Calculated properties

Si located at the Σ5 (001) twist grain boundary of fcc Al, one solute atom per 0.80 nm²
functional: r²SCAN
remark: this method missed its lab check
segregation energy from a substitutional site in bulk Al (negative if bound) (most stable site): -0.28 eV